DFT results

Q: What does HLE17 give for K3CsCl4 (Cmmm) (remark: doubtful)?
A: The hole effective mass m_h* harmonically averaged over directions is 2.674 mₑ.

Task: estimate the rVV10 result for SiBiTe3 (P-31m).
Answer: hole effective mass m_h* harmonically averaged over directions 0.275 mₑ, VRH shear modulus G 12.18 GPa, VRH-averaged elastic modulus E 31.42 GPa, elastic stiffness c11 57.14 GPa and elastic stiffness c12 20.16 GPa

Q: What does rVV10 give for H2InF5 (P1) (remark: doubtful)?
A: The hole effective mass m_h* harmonically averaged over directions is 7.662 mₑ.

Task: estimate the DFT-LDA result for MgB2Se4 (I4/m).
Answer: hole effective mass m_h* harmonically averaged over directions 0.475 mₑ

Q: What does AK13 give for magnesium hexafluorostannate (C2/m) (remark: doubtful)?
A: The hole effective mass m_h* harmonically averaged over directions is 4.071 mₑ.

Q: What does r2SCAN meta-GGA give for InAl2P2As (I-4m2)?
A: The hole effective mass m_h* harmonically averaged over directions is 0.283 mₑ.

Q: What does r2SCAN meta-GGA give for ZnKRbO2 (I4mm)?
A: The hole effective mass m_h* harmonically averaged over directions is 2.301 mₑ.

Q: What does GGA-PBEsol give for Na2Sc2SeTe3 (C2) (remark: doubtful)?
A: The hole effective mass m_h* harmonically averaged over directions is 1.036 mₑ.

Task: estimate the r2SCAN meta-GGA result for Al4In2As3PSb2 (C2) (remark: doubtful).
Answer: hole effective mass m_h* harmonically averaged over directions 0.196 mₑ

Q: What does TASK give for BiHgOS (C2)?
A: The hole effective mass m_h* harmonically averaged over directions is 1.070 mₑ.

Task: estimate the MGGAC result for AlGaIn2Sb2As2 (P1).
Answer: hole effective mass m_h* harmonically averaged over directions 0.201 mₑ

Q: What does GGA-PBEsol give for K2LiNbO4 (I-4) (remark: doubtful)?
A: The hole effective mass m_h* harmonically averaged over directions is 5.199 mₑ.